First-principles data

MgZrCuAg [F-43m]
functional: optB86b-vdW
atomic volume: 17.5 Å³ per atom

CaZnAl [C2/m]
functional: r2SCAN+SOC
ΔH$_f$: -0.34 eV per atom